Calculated properties

aluminium nitride, complex of an aluminum-site vacancy and a hafnium-for-aluminum substitution, charge +1, spin 3/2, about Cs symmetry, nucleus: Al with 4 N at 1.87 to 1.88 Å, 1.88 Å from the atom with the most spin, mean of 2 alike; r2SCAN on HSE06 geometries (remark: the ground state is unsure); ²⁷Al CQ 2.77 MHz; spin density integrated over the atom's Voronoi cell -0.002 electrons